DFT results

amorphous phase of InGaZnO4 (3 K/ps quench), Zn atom (bonded to 4 O; 3.35 Å from the defect) at interstitial H (charge -1; as a hydroxyl; nearest metals Ga at 2.4 Å, Zn at 2.5 Å, Zn at 2.6 Å, In at 2.7 Å and In at 2.8 Å); r²SCAN (remark: not checked against measurements; a learned potential made the glass; metals trap two of the electrons, and in HSE06 such forms are almost never as stable as charge +1; includes a lasting rearrangement of the glass; without the cell's charged background, about 0.2 eV higher per unit of positive charge; with the core hole its sign may differ); initial-state Zn 1s core-level shift (CLS) from the mean Zn binding energy in the defect-free film: 0.31 eV; initial-state ΔBE(Zn 1s) vs. the same atom without the defect: 0.05 eV